Simulation summary

| Formula | Symmetry | Theory | Volume per atom [A^3/atom] |
|---|---|---|---|
| AlGa2AsSb2 | P3m1, no. 156 | LAK | 28.5 |